First-principles data

hexagonal Ti₄Ga₃ (space group P6/mmm)
functional: DFT-PBEsol
room-temperature resistivity: 16.7 uOhm cm

orthorhombic LaTaO₄ (space group Cmc2₁)
functional: r2SCAN+rVV10
remark: doubtful: it includes the strain energy of another functional's geometry
formation energy from the elements: -3.56 eV per atom

cubic AuInSn (space group F-43m)
functional: DFT-PBEsol
density of states within about 0.2 eV of the Fermi energy: 0.345 states/eV per atom
average Fermi velocity: 10.67 10⁵ m/s
Voigt–Reuss–Hill shear modulus: 16.93 GPa
modulus of elasticity (Hill average): 47.23 GPa
stiffness matrix element C11: 99.58 GPa
stiffness matrix element C12: 62.77 GPa

monoclinic Sr₂Cd₄AlInSi₂ (space group C2)
functional: DFT-PBEsol
density of states within about 0.2 eV of the Fermi energy: 0.229 states/eV per atom

rhombohedral Bi₃InSe₃Te₃ (space group R3m)
functional: PET-MAD-S 1.6+D3(BJ) (machine-learned potential)
average volume per atom: 30.7 Å3/atom

hexagonal ZrTiGe (space group P-62m)
functional: MACE-MPA-0 (machine-learned potential)
stiffness matrix element C44: 103.8 GPa
Poisson's ratio (Voigt–Reuss–Hill average): 0.264
vL (polycrystal): 6.140 km s⁻¹
transverse elastic wave velocity in the polycrystal: 3.477 km s⁻¹
Debye temperature from elastic wave velocities: 439.3 K

rhombohedral WRu₃Si₄ (space group R3)
functional: DFT-PBEsol
formation energy from the elements: -0.55 eV per atom

cubic YScAg₂ (space group Fm-3m)
functional: DFT (r2SCAN)
density of states within about 0.2 eV of the Fermi energy: 0.648 states/eV per atom
average Fermi velocity: 5.001 10⁵ m/s
Drude plasma energy ħω_p averaged over directions: 4.838 eV
orientationally averaged ρλ figure of merit: 12.02 10⁻¹⁶ Ω m²